Simulation summary

[PBE0-D3(BJ)//ωB97X-D3(BJ)] gas-phase dissociative ionization e⁻ + HfCp(NMe2)3 → HfCp(NMe2)2 + NMe2⁺ (rearranged) + 2 e⁻ (remark: not checked against measurements): reaction threshold energy from thermochemistry at 0 K = 9.62 eV
[ωB97M-V//ωB97X-D3(BJ)] gas-phase dissociative ionization e⁻ + YCp2(SH) → YCp2 + SH⁺ + 2 e⁻ (remark: not checked against measurements): reaction threshold energy from thermochemistry at 0 K = 14.72 eV
[PBE0-D3(BJ)//ωB97X-D3(BJ)] gas-phase ion-pair formation e⁻ + ZrCl2(NMe2) → ZrCl2⁻ + NMe2⁺ (rearranged) + e⁻ (remark: not checked against measurements): reaction threshold energy from thermochemistry at 0 K = 8.64 eV
[r2SCAN-D4//ωB97X-D3(BJ)] gas-phase ion-pair formation e⁻ + Pt(OH)(Me-amd) → Pt(Me-amd)⁺ + OH⁻ + e⁻, Me-amd: N,N'-dimethylacetamidinato (remark: not checked against measurements): reaction threshold energy from thermochemistry at 0 K = 8.85 eV
[ωB97M-V//ωB97X-D3(BJ)] gas-phase ion-pair formation e⁻ + Cr(CO)4(CNMe) → Cr(CO)4⁺ + CNMe⁻ (as loosely held pieces) + e⁻, CNMe: methyl isocyanide (remark: not checked against measurements; far from the other functionals; a ground state's spin is unsure): reaction threshold energy from thermochemistry at 0 K = 8.21 eV
[B2GP-PLYP-D3(BJ)//ωB97X-D3(BJ)] gas-phase dissociative electron attachment e⁻ + TeH(OtBu) → Te(OtBu) + H⁻ (remark: not checked against measurements): reaction threshold energy from thermochemistry at 0 K = 1.99 eV
[r2SCAN-D4//ωB97X-D3(BJ)] the gas-phase ion-pair formation e⁻ + MnCp(CO)2(PH3) → MnCp(CO)(PH3)⁻ + CO⁺ + e⁻ (remark: not checked against measurements; the double hybrid and the other functionals disagree): reaction threshold energy from thermochemistry at 0 K = 15.32 eV
[B2GP-PLYP-D3(BJ)//ωB97X-D3(BJ)] the gas-phase dissociative ionization e⁻ + RuH(iPr-amd)(CO)2 → RuH(iPr-amd)(CO) + CO⁺ + 2 e⁻, iPr-amd: N,N'-diisopropylacetamidinato (remark: not checked against measurements): reaction threshold energy from thermochemistry at 0 K = 16.51 eV